{"compound": "CrFe2I6", "space_group": "C2/m", "method": "r2SCAN+rVV10", "volume per atom [Å^3/atom]": 31.9}
{"compound": "Au2In2Sb", "space_group": "P-3m1", "system": "uniaxial strain ∥ [11-20]: -3%", "method": "r2SCAN", "volume per atom [Å^3/atom]": 24.0}